1. alpha-quartz silica in P3221, substitutional F impurity at the O site adjacent to a substitutional F impurity at the O site, charge -1, spin 1/2, about C1 symmetry, nucleus: Si with 3 O at 1.65 to 1.68 Å and 1 Si at 2.35 Å, 2.35 Å from the atom with the most spin: PBEsol on HSE06 geometries (remark: this charge is never the stable one; the isotropic part lacks core polarization) Si-29 contact hyperfine constant -507 MHz, A_dip(²⁹Si) (A∥ = A_iso + 2A_dip) -21.8 MHz
2. diamond cubic Si in Fd-3m, interstitial Zr, charge +1, spin 3/2, about Td symmetry, nucleus: Si with 4 Si at 2.35 to 2.36 Å, 6.1 Å from the atom with the most spin, mean of 24 alike: HSE06 (remark: the isotropic part lacks core polarization) Si-29 contact hyperfine constant -2.52 MHz, A_dip(²⁹Si) (A∥ = A_iso + 2A_dip) -0.27 MHz
3. 3C-silicon carbide in F-43m, substitutional O impurity at the C site adjacent to a C vacancy defect, 3C polytype, charge +1, spin 1/2, about Cs symmetry, nucleus: Si with 4 C at 1.88 to 1.89 Å, 3.05 Å from the atom with the most spin, mean of 2 alike: PBEsol on HSE06 geometries (remark: the isotropic part lacks core polarization) Si-29 contact hyperfine constant -13.4 MHz, A_dip(²⁹Si) (A∥ = A_iso + 2A_dip) -2.06 MHz
4. β-silicon nitride, substitutional Fe impurity at the Si site, charge -1, spin 5/2, about Cs symmetry, nucleus: Si with 4 N at 1.68 to 1.74 Å, 3.07 Å from the atom with the most spin: PBEsol on HSE06 geometries (remark: the isotropic part lacks core polarization) Si-29 contact hyperfine constant -1.99 MHz, A_dip(²⁹Si) (A∥ = A_iso + 2A_dip) -0.48 MHz